Computed values

barium platinum carbide BaPtC₂ (space group P4/nmm, no. 129) by r2SCAN+rVV10 => shear modulus 26 GPa, Young's modulus 69 GPa